ordered Ta$_{0.5}$Nb$_{1.5}$CSe$_{2}$ [#8]
functional: LDA
remark: doubtful: it includes the strain energy of another functional's geometry
energy of mixing ΔE$_{mix}$ (reference states: Nb$_{2}$CSe$_{2}$ and Ta$_{2}$CSe$_{2}$, both in space group R-3m): -1.869 meV per atom